Calculated properties

compound  symmetry  case  method  remark  result
diamond cubic Si  Fd-3m  C on Si's site next to interstitial Fe, net spin 3 μB at charge +1 and 2 μB at charge 0, in a metastable form at charge +1  r2SCAN meta-GGA  the pair isn't bound at some charges  mass-weighted displacement ΔQ between the charge states (+1/0) 1.23 amu^½ Å; largest displacement of an atom between the charge states (+1/0) 0.09 Å
3C-silicon carbide  -  point defect Ag_{Si}, net spin moment: 2 μB for charge +1, 3 μB for charge 0  HISS  -  mass-weighted displacement ΔQ between the charge states (+1/0) 0.65 amu^½ Å; largest displacement of an atom between the charge states (+1/0) 0.04 Å
HZO (HfZrO₄)  No. 7  Hᵢ–W_{Hf} complex, net spin moment: 0 μB for charge +3, 1 μB for charge +2  DD-r²SCAN  the pair isn't bound at some charges  mass-weighted displacement ΔQ between the charge states (+3/+2) 2.04 amu^½ Å; largest displacement of an atom between the charge states (+3/+2) 0.14 Å